Computed values

According to GLLB-SC, MgHgTeSe (Pm, No. 6) has a hole effective mass (harmonic mean over directions) of 0.511 m_0.
At the v2-sregTM level, Ba2VO4 (Fmmm, No. 69) (remark: doubtful: the result may owe much to the strain of another method's geometry) shows a maximum atom-resolved spin moment of 0.926 μB.
At the PBEsol level, Hg_Al (site 2 of 2) in ordered Ga0.25Al0.75N (P-4m2, No. 115) (1-in-24 replacement) shows a substitution energy of 6.84 eV.
At the LAK level, S substituting for Se in Pd3Tl2Se2 (R-3m) (1 in 8) shows a density of electronic states g(E) within roughly 0.4 eV on either side of the Fermi level of 0.516 states/eV per atom.
According to HSE03, the (010) facet of WCrO4 (Cmmm, No. 65) (d_slab = 13.4 Å) (remark: not the ground state; doubtful: this k-mesh is coarse for a metal) has a vacuum work function of 4.71 eV.
At the LDA level, neutral Ti_V (site 2 of 2) in TiTaV2O6 (R3, No. 146) (40-site supercell, all Δμ = 0 relative to the elemental phases) (remark: doubtful: it includes the strain energy of another functional's geometry) shows an E_f of -2.06 eV.
According to SevenNet-0 (machine-learned potential), CdZn3Se2Te2 (P3m1, No. 156) has a B0 of 44 GPa.
At the PBEsol level, CdAl4P4S (Cm, No. 8) shows a photon energy at which the absorption coefficient reaches 10 μm⁻¹ of 3.159 eV, a reflectance (589 nm) of 28.17 %, an index of refraction at 589 nm of 3.262, an extinction coefficient at 589 nm of 0.003, an index of refraction at 193 nm of 1.478 and an extinction coefficient at 193 nm of 2.536.
According to AM05, the (10-10) facet of Rh2Ga2Ge (P-3m1, No. 164) (d_slab = 3.6 Å) has a density of electronic states g(E) within roughly 0.2 eV on either side of the Fermi level of 0.669 states/eV per atom.
According to MS1, Ta substituting for Nb in Ti4NbAl11 (P4mm) (1 in 4) has a density of electronic states g(E) within roughly 0.4 eV on either side of the Fermi level of 0.399 states/eV per atom.
According to r2SCAN, GdCuO2 (R-3m, No. 166) (remark: without LO-TO splitting) has a highest-frequency Γ mode without LO–TO splitting of 672 1/cm.
According to PBEsol, the (010) facet of PbCdOCl2 (P21/c, No. 14) (d_slab = 12.0 Å) has an ionisation energy of 6.94 eV.
According to vdW-DF3-opt1, HfNb5C3N3 (P3m1) has a density of electronic states g(E) within roughly 0.4 eV on either side of the Fermi level of 0.340 states/eV per atom.
According to TPSSh, CaWO4 (I41/a, No. 88) has a calculated band gap of 5.22 eV.
At the HSE06 level, the (0001) facet of Au3In3Sn (R-3, No. 148) (d_slab = 11.3 Å) shows a density of electronic states g(E) within roughly 0.2 eV on either side of the Fermi level of 0.413 states/eV per atom.
At the PET-MAD-S 1.6 (machine-learned potential) level, As_P (site 2 of 4) in InAl5P4Sb2 (P1, No. 1) (1-in-12 replacement) shows a substitution energy of 0.10 eV.
At the r2SCAN level, the (110) facet of Mg4ZrZn5 (P4/mmm, No. 123) (d_slab = 6.8 Å) shows a calculated band gap of 0.00 eV.
According to HSEsol, Co8LiZn3Ge4 (I4/mmm) has a calculated band gap of 0.00 eV.
According to r2SCAN, a (100) film of GdVO4 (about 7 Å thick, with Se for the outermost O) has an ionisation energy of 5.81 eV.
At the rVV10 level, a vanadium-on-W substitution (next to 6 S) in WMoS2Se2 (P-6m2, No. 187) (1-in-6 replacement) (remark: doubtful) shows a net spin magnetic moment per cell of 0.337 μB and a maximum atom-resolved spin moment of 0.167 μB.
According to PBEsol, Heusler NbCo2Al has a net magnetization of 0.50 μ_B/atom. Experimentally, it has a saturation moment per atom of 0.338 μB (L2_1).
At the HSE06 level, neutral V_N (next to 5 Hf and 1 Zr) in ordered Hf1.5Zr0.5N (C2/m, No. 12) (36-site supercell) shows a density of electronic states g(E) within roughly 0.4 eV on either side of the Fermi level of 0.476 states/eV per atom.
According to LDA, the (11-20) surface of CsRbHCl (R3m) (9.1 Å film) (remark: doubtful: it includes the strain energy of another functional's geometry) has a surface formation energy of 0.26 J m-2.
At the TM level, NbNi2Al3 (P4/mmm, No. 123) (remark: doubtful: it includes the strain energy of another functional's geometry) shows a formation energy of -0.55 eV per atom.